Calculated properties

We ran N12 on a (0 1 0)-oriented surface of CsRbPb<sub>2</sub>Bi<sub>2</sub> (Imm2, orthorhombic) (7.0 Å slab) and found that its conduction band minimum below the vacuum level is 2.32 eV. We ran DFT-r2SCAN on a 2D sheet of CoSbS<sub>3</sub> (C2/m, monoclinic) (1L) and found that its conduction band minimum below the vacuum level is 5.09 eV. We ran DFT-r2SCAN on a (1 0 0)-oriented surface of Ge<sub>2</sub>Si<sub>3</sub> (C2/c, monoclinic) (8.7-Å-thick slab passivated with hydrogen) and found that its conduction band minimum below the vacuum level is 3.34 eV. When a (0 0 1)-oriented surface of magnesium orthogermanate (Fddd, orthorhombic) (13.5 Å slab) is calculated with vdW-DF2, the conduction band minimum below the vacuum level is 4.23 eV. When a (1 0 0)-oriented surface of In<sub>5</sub>P<sub>3</sub>As<sub>2</sub> (C2, monoclinic) (9.4 Å slab) is calculated with optB88-vdW, the conduction band minimum below the vacuum level is 3.81 eV. When a (0 0 1)-oriented surface of palladium phosphide sulfide (P2<sub>1</sub>3, cubic) (11.6 Å slab) is calculated with DFT-r2SCAN, the conduction band minimum below the vacuum level is 5.16 eV. We ran DFT-r2SCAN on a (0 1 0)-oriented surface of InAlBSb<sub>3</sub> (Cm, monoclinic) (8.3 Å slab) and found that its conduction band minimum below the vacuum level is 4.33 eV. We ran DFT-PBEsol on a (1 0 0)-oriented surface of Rb<sub>2</sub>KOCl (Cmcm, orthorhombic) (4.1 Å slab) and found that its conduction band minimum below the vacuum level is 0.98 eV. We ran r2SCAN+rVV10 on the (110) surface of Sc2CrF8 (C2/m) (10.2 Å film) and found that its conduction band minimum below the vacuum level is 4.10 eV. We ran DFT-PBEsol on the (11-20) surface of AlSnO3 (P-31m) (5.0 Å film) and found that its conduction band minimum below the vacuum level is 4.26 eV. We ran DFT-HSE06 on a neutral Se vacancy (site 3 of 3) in a sheet of In2Ga2Se3Te (32-atom cell) (remark: doubtful) and found that its conduction band minimum below the vacuum level is 4.31 eV. We ran HSE06+D3 on a 2D sheet of Sc<sub>2</sub>BiSbTe<sub>6</sub> (Cm, monoclinic) (1L) (remark: doubtful) and found that its conduction band minimum below the vacuum level is 4.20 eV. When a (10-10)-oriented surface of Ca<sub>2</sub>CdO<sub>3</sub> (P-3m1, trigonal) (11.7 Å slab) is calculated with DFT-HSE06, the conduction band minimum below the vacuum level is 2.21 eV. We ran HLE17 on a (1 1 0)-oriented surface of SrAuAs (I4<sub>1</sub>md, tetragonal) (4.6 Å slab) and found that its conduction band minimum below the vacuum level is 3.73 eV. We ran DFT-HSE06 on a 2D sheet of cadmium chloride and found that its conduction band minimum below the vacuum level is 3.73 eV. When the (001) surface of SrSeO4 (P21/c) (10.4 Å film) is calculated with LAK, the conduction band minimum below the vacuum level is 3.13 eV. When a (1 0 0)-oriented surface of KPdH (Cmcm, orthorhombic) (5.4 Å slab) is calculated with r2SCAN+SOC, the conduction band minimum below the vacuum level is 1.68 eV. We ran rev-vdW-DF2 on a 2D sheet of mercury selenide (Pnma, orthorhombic) (2L) and found that its conduction band minimum below the vacuum level is 4.50 eV. When a (11-20)-oriented surface of HgAsP (R3m, rhombohedral) (5.2 Å slab) is calculated with DFT-r2SCAN, the conduction band minimum below the vacuum level is 3.56 eV. When a (1 0 0)-oriented surface of RbNaSe (P4/nmm, tetragonal) (12.0 Å slab) is calculated with DFT-PBEsol, the conduction band minimum below the vacuum level is 2.10 eV. We ran DFT (LDA) on the (100) surface of Al3B2As5 (Imm2) (7.4 Å film) and found that its conduction band minimum below the vacuum level is 4.94 eV. When a (1 0 0)-oriented surface of FrGaP (Immm, orthorhombic) (3.9 Å slab) is calculated with HLE17, the conduction band minimum below the vacuum level is 2.50 eV. When a (11-20)-oriented surface of Ge<sub>3</sub>Si<sub>6</sub>C (R3m, rhombohedral) (3.7 Å slab) is calculated with DFT-PBEsol, the conduction band minimum below the vacuum level is 4.53 eV. We ran DFT-HSE06 on a (1 0 0)-oriented surface of NaHgPS<sub>4</sub> (I-4, tetragonal) (9.5 Å slab) (remark: doubtful: the cells may differ in a second way, such as a distortion that only some of them made, so their differences needn't come from the stated change) and found that its conduction band minimum below the vacuum level is 2.89 eV.